DFT results

rock-salt BaSe in Fm-3m, +1% biaxial strain in the (001) plane | DFT (PBEsol) | speed of sound (longitudinal, polycrystalline): 3.655 km s⁻¹ | v_t (polycrystal): 2.102 km s⁻¹ | θ_D from the mean sound velocity: 210.8 K
Ta2TiB6 in No. 166 | DFT (PBEsol) | speed of sound (longitudinal, polycrystalline): 7.987 km s⁻¹ | v_t (polycrystal): 4.994 km s⁻¹ | θ_D from the mean sound velocity: 792.8 K
antifluorite Li2S in Fm-3m, at 10 GPa | PET-OMAD-S (machine-learned potential) | speed of sound (longitudinal, polycrystalline): 8.628 km s⁻¹ | v_t (polycrystal): 4.894 km s⁻¹ | θ_D from the mean sound velocity: 695.6 K
ZrTiN in No. 31 | DFT (r2SCAN) | speed of sound (longitudinal, polycrystalline): 7.431 km s⁻¹ | v_t (polycrystal): 4.128 km s⁻¹ | θ_D from the mean sound velocity: 565.2 K